Simulation summary

With HSE06, we obtain for a complex of an O vacancy and 2 substitutional La (replacing 2 neighboring Hf) close to the amorphous HfO2/amorphous In2O3 interface (1.0 Å into the amorphous HfO2 from interface 1) (remark: one site in one model; a lower structure may be missing; a hybrid's energy for a metal is a doubtful reference; not checked against measurements) a passivation reaction energy (negative if exothermic) exchanging atoms with double hcp La and hcp Hf (Fermi level at mid-gap of amorphous In2O3) of 5.45 eV.